Sr8AsN4 (C2/m); r2SCAN+rVV10; stiffness coefficient c11 74.6 GPa; stiffness coefficient c12 28.3 GPa; stiffness coefficient c13 15.2 GPa; stiffness coefficient c22 73.8 GPa; stiffness coefficient c23 14.1 GPa; stiffness coefficient c33 56.4 GPa